DFT results

crystal & symmetry & theory & absorption of a small sphere in water (400 to 700 nm) [μm²/μm³] & absorption of a small sphere in water (700 to 1350 nm) [μm²/μm³] \\
\hline
hexagonal InTaSe2 & P-6m2 & DFT-r2SCAN & 18 & 9.6 \\